Compound & Space group & System & Theory & Remark & Result \\
\hline
wurtzite GaN & P63mc & Al on Ga's site next to a vacancy of Ga, charge -2, C1 symmetry, further mode above the host's phonon bands: the highest of 4, largest on an N with 3 Ga as neighbours & r2SCAN meta-GGA & - & harmonic vibrational frequency 782 1/cm \\
self-trapped holes (a peroxide at charge +2) in amorphous Ga-Zn oxide (Ga:Zn = 1:5) & - & E$_F$ = E$_{CBM}$, with the perfect film as reference & DD-PBE0 & a learned potential made the glass; not checked against measurements, and a related check on crystals missed & site-to-site standard deviation of the formation energy with E$_F$ at the valence band maximum, q = +2 0.42 eV \\
theta-aluminum oxide & - & substitutional N on the O site next to an Al monovacancy, charge -2, spin 1, on the Al site with 4 O at a mean 1.77 Å and the O site with 3 Al at a mean 1.83 Å, about Cs symmetry, nucleus: Al with 4 O at 1.75 to 1.81 Å, 4.05 Å from the atom with the most spin & HSE06 hybrid DFT & - & ²⁷Al quadrupolar coupling constant 6.02 MHz; quadrupolar asymmetry parameter η$_Q$ 0.02; spin density integrated over the atom's Voronoi cell 0.005 electrons; integrated s spin density inside the atomic PAW sphere 0.001 electrons; p-orbital spin population in the atom's PAW sphere 0.002 electrons; integrated d spin density inside the atomic PAW sphere 0.001 electrons \\
RuCl4* → RuCl3* + Cl* on Ru(0001) with 5.9 × 10¹⁴ Cl atoms/cm² present beforehand & - & 1.02 nm² cell & harmonic transition-state theory on optB88-vdW//rev-vdW-DF2 & the same calculation in rev-vdW-DF2 missed its lab check on clean surfaces' barriers; the barrier may be too high, as the path starts above the reactants' lowest state; any barrier to entering the layer is left out; only an estimate, as no saddle converged; may be too fast, as any rise to the separated fragments isn't counted & log10 γ (reaction probability per gas-phase collision with the surface, no blocking by the layer, 300 °C) 0.0 \\
the reactant complex of the gas-phase abstraction RuH2(PF3)4 + H → RuH(PF3)4 + H2 & - & doublet & PBE0-D3(BJ)//ωB97X-D3(BJ) & not checked against measurements & relative enthalpy ΔH at 298 K (isolated reactants taken as zero) -0.5 kJ/mol \\
decomposition of N(CH$_3$)$_2$* to CH$_3$NCH$_2$* + H* over aluminum-terminated Al$_3$Ti(110) with preadsorbed carbon (11.4 atoms/nm²) & - & 1.4 nm² surface supercell & rev-vdW-DF2 & this method missed its lab check on clean surfaces' barriers; the surface itself rearranges; the barrier may be too high, as the path starts above the reactants' lowest state; may include a further rebuilding of the surface & activation energy of the reverse reaction from the separately adsorbed products 0.79 eV \\
germanium & - & interstitial Fe, at the measured lattice, charge +1, spin 3/2, about C3v symmetry, nucleus: Ge with 4 Ge at 2.44 to 2.45 Å, 4.73 Å from the atom with the most spin, mean of 3 alike & DD-PBE0 on HSE06 geometries & - & spin density integrated over the atom's Voronoi cell 0.005 electrons \\
AlN(0001), with three F for every four top Al atoms, after replacing 1.0 N per nm² by 3 F each & - & 1.00 nm² cell & r2SCAN+rVV10 & a rebuilt layer, which a real surface needn't reach; the polar slab has an unscreened field & number of cleaved back bonds in the supercell 2 \\
Mo(110), with half a layer of O in threefold hollows (2×1) & - & Cl atom (bonded to Hf, and to 2 Mo of the surface) of intact adsorbed HfCp2Cl2, coverage 0.89 per nm² & r2SCAN ΔSCF on r2SCAN+rVV10 geometries & not checked against measurements & core-level Cl 2p3/2 binding-energy shift (relative to Cl bonded to Hf in gaseous HfCp2Cl2, after adding the adsorbate-free surface's work function) -0.13 eV; initial-state part of the Cl 2p3/2 shift (relative to Cl bonded to Hf in gaseous HfCp2Cl2, after adding the adsorbate-free surface's work function) 2.23 eV; final-state (screening) part of the Cl 2p3/2 shift (relative to Cl bonded to Hf in gaseous HfCp2Cl2, after adding the adsorbate-free surface's work function) -2.36 eV \\
rutile SnO2 & P42/mnm & Ni on Sn's site, net spin 3 μB at charge -1 and 2 μB at charge -2 & HSE06 hybrid DFT & the spin is unsure & (2-/-) defect level above the top of the valence band 1.99 eV; (2-/-) defect level below the bottom of the conduction band 0.87 eV \\
amorphous indium zinc oxide with an atomic In:Zn ratio of 1:1 & - & hydroxyl's O at interstitial H (charge +1) & r2SCAN meta-GGA & such values missed their lab check; a learned potential made the glass; some sites aren't minima in HSE06; some sites include a lasting rearrangement of the glass & average absolute ¹⁷O quadrupole coupling constant C_Q for the 6 sites where O is bonded to 1 In and 2 Zn 5.30 MHz; size of the quadrupole coupling C_Q of ¹⁷O, mean over the 4 sites where it's bonded to 3 Zn 4.14 MHz \\
rock salt lead(II) selenide & Fm$\bar{3}$m & substitutional Sr on the Pb site & r2SCAN+rVV10 & - & Bader charge on Sr for defect charge state q = 0 1.49 e \\
a-InGaZnO (In:Ga:Zn = 1:1:4) & - & Zn atom (bonded to 4 O at 1.92 to 2.03 Å), defect-free quenched configuration #6 & r2SCAN with semicore states & such values missed their lab check; a learned potential made the glass & ⁶⁷Zn quadrupole coupling C_Q (eQV_zz/h) 18.7 MHz \\
amorphous gallium zinc oxide with an atomic Ga:Zn ratio of 2:1 & - & Zn atom (bonded to 4 O at 1.88 to 2.03 Å), defect-free quenched configuration #6 & r2SCAN with semicore states & such values missed their lab check; a learned potential made the glass & ⁶⁷Zn quadrupole coupling C_Q (eQV_zz/h) -23.8 MHz \\
HfSi2 & Cmcm & free-standing 3.89 nm thick (010) film, 26 atomic layers, both faces Si-terminated and cut 2.10 Å above the next Hf layer, 300 K, current along [001] & PBEsol on rescaled r2SCAN geometries & not checked against measurements & width-normalized ballistic conductance at ΔE$_F$ = -0.2 eV 20.3 G₀/nm; width-normalized ballistic conductance at ΔE$_F$ = -0.1 eV 19.9 G₀/nm; width-normalized ballistic conductance at ΔE$_F$ = +0.1 eV 21.0 G₀/nm; width-normalized ballistic conductance at ΔE$_F$ = +0.2 eV 22.9 G₀/nm \\
bare a-InGaZnO$_4$ & - & one impact of a neutral 35 eV Ar atom, normal impact, in-plane distance from the aim point 0.86 Å for O (depth 2.0 Å) and 1.02 Å for Zn (depth 2.0 Å), sample at 0 K, depths referenced to the topmost host atom, negative outward & r2SCAN molecular dynamics & one trajectory, not a mean; a learned potential made the glass & E$_{kin}$,proj(t = 1 fs) 35.04 eV; E$_{kin}$,proj(t = 6 fs) 35.06 eV; E$_{kin}$,proj(t = 11 fs) 34.78 eV; E$_{kin}$,proj(t = 16.1 fs) 32.06 eV; E$_{kin}$,proj(t = 21.7 fs) 17.86 eV; E$_{kin}$,proj(t = 24.7 fs) 8.06 eV \\
O-site vacancy in 5:1 In:Hf amorphous oxide (cation atomic ratio) & - & averaged over 7 sites having 4 In about the O site, Fermi energy at the conduction band edge, with respect to ½O$_2$ & HSE06 hybrid DFT & a learned potential made the glass; not checked against measurements; some of its traps are shallow in r2SCAN, and may ionise in a larger cell & defect formation energy, q = 0 3.35 eV \\
the reaction CH3C* → CH2C* + H* on Al/Cu-terminated η2-CuAl(001) (axes b < c < a) & - & - & harmonic transition-state theory on r2SCAN+rVV10//rev-vdW-DF2 & the same calculation in rev-vdW-DF2 missed its lab check on barriers & log10(k$_f$/s⁻¹) at 200 °C -0.4; log10(k$_f$/s⁻¹) at 300 °C 1.8; log10(k$_f$/s⁻¹) at 400 °C 3.3; log10 of the reverse rate constant in s⁻¹ at 300 °C, per site at unit coverages 7.4 \\
Co adatom on clean wz-ZnO(10$\bar{1}$0), single-adatom limit & - & - & r2SCAN+rVV10 & this method missed its lab check on barriers; functionals disagree on its spin & hopping barrier along the easiest diffusion direction 0.310 eV; adatom migration barrier for hopping in the second most favorable direction 1.216 eV \\
Cl-passivated 2×1 Si(100) surface with each dimer atom capped by a single Cl & - & recoil ejection of Si from the surface, θ = 0° kick along the outward normal to Si, anchored by 4 Si-Si bonds, 3.15 Å below the highest atom, 1.18 nm² cell, 0 K & PBEsol on r2SCAN geometries & the same calculation in r2SCAN missed its lab check on differences between elements' cohesive energies & unrelaxed removal energy of neutral Si (all atoms fixed) 8.99 eV \\
a-InGaZnO (In:Ga:Zn = 1:4:1) & - & O atom (bonded to 3 Ga and 1 Zn; 2.91 Å from the defect) at interstitial H (charge -1; as a hydroxyl; nearest metals Ga at 2.3 Å, Ga at 2.5 Å, Ga at 2.5 Å, Ga at 2.9 Å and In at 3.3 Å) & r2SCAN meta-GGA & not checked against measurements; a learned potential made the glass; metals trap two of the electrons, and in HSE06 such forms are almost never as stable as charge +1; includes a lasting rearrangement of the glass; without the cell's charged background, about 0.2 eV higher per unit of positive charge; with the core hole its sign may differ & ΔE$_B$(O 1s, initial state) with respect to the pristine-film O average 0.53 eV; initial-state O 1s core-level binding energy shift relative to the same atom in the defect-free structure 0.19 eV \\
tungsten semicarbide & P$\bar{3}$1m & interstitial F, P_HF = P_H$_2$ = 1 bar, solid solution only, compounds not considered & PBEsol on rescaled r2SCAN geometries & not checked against measurements & log₁₀ solubility of F (F/host atomic ratio) at 100 °C -47.4; log₁₀ solubility of F (F/host atomic ratio) at 400 °C -28.3; log₁₀ solubility of F (F/host atomic ratio) at 800 °C -19.4 \\
amorphous In-Ga oxide (In:Ga = 1:2) & - & Ga atom (bonded to 4 O; 3.53 Å from the defect) at an O vacancy holding one H (charge +1; as H on metal; the missing O was bonded to 2 In and 1 Ga; nearest metals Ga at 1.9 Å, In at 2.7 Å, Ga at 3.0 Å, Ga at 3.2 Å and In at 3.2 Å) & r2SCAN meta-GGA & such values missed their lab check; a learned potential made the glass & ⁷¹Ga QCC (C_Q) 19.3 MHz; η$_Q$ 0.66 \\
bare InP(110) following bromine adsorption, 8.2 × 10¹⁴ cm⁻² Br added & - & removal of one surface atom as InBr3(g), surface unit cell of 1.47 nm² & HSE06//r2SCAN+rVV10 & not checked against measurements; a rebuilt layer, which a real surface needn't reach; an upper bound & lowest removal energy found among the sites, with any ligands supplied by the surface 2.58 eV \\
bare RuO$_2$(110) surface & - & ordered monolayer of the carboxylic acid C7H6O2 (R-COOH → RCOO* + H*, R = phenyl, H* on a surface anion), 3.4 molecules/nm², 2 per cell & rev-vdW-DF2 & this kind of calculation missed its lab check; r2SCAN+rVV10's magnetism here may be an artefact; such changes were mostly too negative; without spin, though the layer may be magnetic & work function change upon coating -1.10 eV \\
CuCl2(001) & - & reaction Cu(CF3COO)2* → Cu vacancy + Cu(CF3COO)2(g) at a top Cu atom (originally bonded to 4 Cl), 1.67 nm² cell & RPBE//r2SCAN+rVV10 & not checked against measurements; a lower magnetic state may exist; its electronic state is in doubt & energy cost of releasing the etch product from the surface into the gas phase -0.41 eV \\
Si$_2$N$_2$O (amorphous) & - & reaction Si-N + CH3OH → Si-OCH3 + H-N of one molecule with one Si-N bond, for a single 1.73 Å bond selected for its low transition-state energy, attacked Si coordinated by 1 O and 3 N, leaving N by 3 Si at 93° and 156° to that bond & r2SCAN on r2SCAN+rVV10 geometries & the same calculation in r2SCAN+rVV10 missed its lab check on reaction energies; a learned potential made the glass; the attacked bond doesn't fully break & net reaction energy E$_{rxn}$ (reference: molecule in vacuum and empty glass matrix, negative values favorable) 0.50 eV \\
SiO$_2$/Si(001) (model 3) & - & Si dangling bond (backed by three Si, a centre of the Pb family) with added S near the interface, distance from interface 1 into the Si: 0.9 Å & HSE06 hybrid DFT & one site in one model; one charge is only metastable; a lower structure may be missing; the passivant also bonds to other atoms; its rebonding leaves an atom further out short of a bond; this method missed its lab check & Fermi energy relative to the Si VBM at which charge states 0 and -1 are equally stable 1.14 eV \\
an antiparallel bilayer of GaSe-type AlSe on HfSe2 sliding from AbC AccA to AbC BaaB stacking & - & sites lettered from the bottom, anions in capitals, strained to a common lattice & optB86b-vdW & not checked against measurements; sensitive to the choice of valence shells & interlayer binding energy (in AbC AccA stacking) 20.64 meV/Å²; ΔE$_{slide}$ out of AbC AccA stacking 20.74 meV per unit cell; ΔE/A for sliding out of AbC AccA stacking 1.712 meV/Å²; energy barrier to sliding out of AbC BaaB stacking 7.28 meV per unit cell; interlayer shear strength (τ$_{max}$) starting from AbC AccA stacking 345 MPa \\
amorphous gallium zinc oxide with an atomic Ga:Zn ratio of 5:1 & - & O atom (bonded to 3 Ga; 3.19 Å from the defect) at interstitial H (charge +1; as a hydroxyl; nearest metals Ga at 2.4 Å, Ga at 2.4 Å, Ga at 2.4 Å, Ga at 2.5 Å and Ga at 2.9 Å) & LAK on r2SCAN geometries & such values missed their lab check; a learned potential made the glass & ¹⁷O QCC (C_Q) 5.67 MHz \\
β-silicon nitride & - & substitutional Mg on the Si site next to substitutional P on the Si site, charge 0, spin 1/2, about C1 symmetry, nucleus: P with 4 N at 1.57 to 1.69 Å, part of the defect, 3.56 Å from the atom with the most spin & HSE06 hybrid DFT & - & spin density integrated over the atom's Voronoi cell 0.001 electrons; integrated d spin density inside the atomic PAW sphere 0.001 electrons \\
bixbyite indium(III) oxide & Ia$\bar{3}$ & substitutional Sb on the In site, charge +2, on the In site with 6 O at 2.18 Å, atom: O with 1 Sb at 2.01 Å and 3 In at 2.22 to 2.33 Å, 2.0 Å from the defect & r2SCAN meta-GGA & - & net Bader charge on O in the ground state -1.28 e; Δq$_{Bader}$(O) relative to the pristine bulk 0.01 e \\